Formula & Space group & System & measured & Theory & Remark & Result \\
\hline
La4Zn3Ga & R-3m & (11-20) facet, 5.2-Å-thick slab & - & r2SCAN & - & E_vac − E_F 2.83 eV \\
La3Au2Si4 & C2/m & (110) surface, 7.9 Å film & - & r2SCAN & - & ⟨d_NN⟩ 2.616 Å; height difference between the highest and lowest nuclei in the film 6.479 Å; minimum nearest-neighbour distance 2.369 Å \\
Ti10VSb5 & C2 & neutral Va_{Sb} defect (next to 10 Ti), 32-site supercell & - & MS-PBEl & - & average DOS within approximately ±0.4 eV of the Fermi level 0.983 states/eV per atom \\
Mg2AsN3 & Cmc21 & - & - & HSE06 & - & a-axis length 9.922 Å; b-axis lattice constant 5.739 Å; unit-cell parameter c 5.021 Å \\
Tl2ZrF6 & P-3m1 & - & - & HSE12s & - & computed largest gap near E_F 6.026 eV; computed HOMO-LUMO energy gap ΔE_HL 6.026 eV \\
HfO2 & P42/nmc & (101) surface, 5.8 Å film & HfO2 (phase not stated): electron affinity = 2.7 eV & HISS+SOC & - & EA 1.55 eV \\
La3Al2Ge4 & C2/m & - & - & EV93 & - & average DOS within approximately ±0.4 eV of the Fermi level 0.513 states/eV per atom \\
Al2S3 & C2/m & (100) surface, 22.3 Å film & - & LAK & - & EA 4.16 eV \\
W3GaAl3Ge2 & C2 & - & - & HSE06 & - & computed E_gap 0.00 eV \\
Ta3Al & - & (010) film, about 10 Å thick (on the ordered crystal's own axes) & - & r2SCAN & - & average DOS within approximately ±0.2 eV of the Fermi level 0.809 states/eV per atom \\
Ba2PdCuP2 & P-6m2 & - & - & SevenNet-0 (machine-learned potential) & - & VRH shear modulus G 19.42 GPa; Hill-averaged Young's modulus 52.56 GPa; second-order elastic constant C11 97.42 GPa; second-order elastic constant C12 54.41 GPa; second-order elastic constant C13 42.32 GPa; second-order elastic constant C33 74.28 GPa \\
Si4C & R-3m & (11-20) facet, 7.0-Å-thick slab & - & r2SCAN & - & E_vac − E_F 4.59 eV \\
V2CdBr6 & C2/m & - & - & HSE06+D3 & not the ground state & computed E_gap 3.18 eV \\
Ca2Zn3InGa4 & C222 & Zr_{Ca} defect, site fraction 1/6 & - & HSE06 & doubtful: it includes the strain energy of another functional's geometry & energy of substitution 0.99 eV \\
Cs2HgClBr3 & Immm & (100) facet, 5.4-Å-thick slab & - & BEEF-vdW & doubtful: it includes the strain energy of another functional's geometry & surface energy σ 0.15 J/m2 \\
Ni3In & I4/mmm & (100) facet, 3.8-Å-thick slab & - & r2SCAN & - & magnetization M 0.42 μB/atom \\